First-principles data

## Ba₃Sr₂CaPd₃Ag₃ [C2, no. 5], -2% (100) biaxial strain
r²SCAN results
mean atomic volume: 30 A^3/atom

## Hf₃Fe₄In [R3̄m, no. 166]
MACE-MPA-0 (machine-learned potential) results
Voigt–Reuss–Hill shear modulus: 76.18 GPa
Hill-averaged Young's modulus: 193.1 GPa
stiffness matrix element C11: 243.9 GPa
stiffness matrix element C12: 91.11 GPa
stiffness matrix element C13: 84.74 GPa
stiffness matrix element C33: 237.4 GPa

## Pd₂AuCuSn₄ [P3̄1m, no. 162]
MACE-MPA-0 (machine-learned potential) results
Voigt–Reuss–Hill shear modulus: 21.05 GPa
Hill-averaged Young's modulus: 58.10 GPa
highest zone-center phonon frequency of the computed cell: 201.9 cm^-1
relative energy vs. P3̄m1 ordering: 4.957 meV/atom
Poisson's ratio ν_H in the Hill approximation: 0.380
polycrystalline longitudinal sound velocity: 3.427 km/s

## trigonal elemental selenium [P3₁21, no. 152]
r2SCAN+D3(BJ) results
minimum optical phonon frequency ω_min at the Γ point (imaginary modes negative): 107.0 cm^-1

## C36H32O4 [P-1], at 2 GPa
PBEsol0 results
theoretical band gap E_g: 4.8 eV

## RbMnVF₆ [P312, no. 149], in the KMnVF₆ lattice
HSE06 results
remark: doubtful: the cells may be in different spin or electronic states, so their differences needn't come from the stated change
theoretical band gap E_g: 1.0 eV

## KCuIn₂Se₄ [I4̄2m, no. 121]
MS2 results
remark: doubtful: the gap is so narrow that the bands may be crossed or inverted
theoretical minimum direct band gap: 0.103 eV

## RbCuSe [P6₃/mmc, no. 194]
SevenNet-l3i5 (machine-learned potential) results
stiffness matrix element C44: 11.65 GPa
Poisson's ratio ν_H in the Hill approximation: 0.272
polycrystalline longitudinal sound velocity: 3.562 km/s
polycrystalline transverse sound velocity: 1.993 km/s
Debye temperature from elastic constants: 219.8 K

## Na₂La₂AsCl₅ [I4/mmm, no. 139]
r2SCAN-L results
remark: doubtful: it includes the strain energy of another functional's geometry
formation energy per atom: -2.0 eV/atom

## TiFe₄Ir [F4̄3m, no. 216], under uniaxial strain of +2.4% in the [001] direction
rVV10 results
E_strain: 4.209 meV/atom
uniaxial tensile stress (negative in compression): 4.412 GPa

## K₄AuI₂Cl [P2/m, no. 10]
WC results
remark: doubtful: it includes the strain energy of another functional's geometry
relative energy vs. P1̄ ordering: -7.040 meV/atom

## Sc4BSb2 [I4/mmm]
LDA results
N(E) within ~0.2 eV of E_F: 0.706 states/eV per atom

## B₄NP₂As [Pmm2, no. 25]
rev-vdW-DF2 results
mean atomic volume: 15 A^3/atom

## WSn3S2Se6 [P3m1]
rev-vdW-DF2 results
N(E) within ~0.4 eV of E_F: 0.387 states/eV per atom

## CdInAsTe [R3m]
SG4 results
bulk modulus K: 47 GPa

## SrNiRuGe₂ [I4̄m2, no. 119]
PET-OMat-S (machine-learned potential) results
minimum optical phonon frequency ω_min at the Γ point (imaginary modes negative): 125.0 cm^-1